Simulation summary

crystal & space group & system & functional & remark & result \\
\hline
wurtzite AlN & P63mc, hexagonal & substitutional tantalum on the aluminum site, charge -1, spin 3/2, about Cs symmetry, nucleus: Al with 4 N at 1.85 to 1.92 Å, 2.93 Å from the atom with the most spin, mean of 2 alike & DD-PBE0 on HSE06 geometries & sensitive to the k-mesh; the sign means little, as η is near 1 & e²qQ/h of ²⁷Al 2.03 MHz \\
theta-Al2O3 & C2/m & N on O's site next to Si on Al's site, charge +1, spin 1/2, on the Al site with 4 O at a mean 1.77 Å and the O site with 3 Al at a mean 1.79 Å, about C1 symmetry, nucleus: Al with 3 O at 1.74 to 1.78 Å and 1 N at 1.86 Å, 1.86 Å from the atom with the most spin & DD-PBE0 on HSE06 geometries & - & e²qQ/h of ²⁷Al 7.00 MHz; ∫(ρ↑ − ρ↓) dV over the atom's Voronoi cell 0.001 electrons \\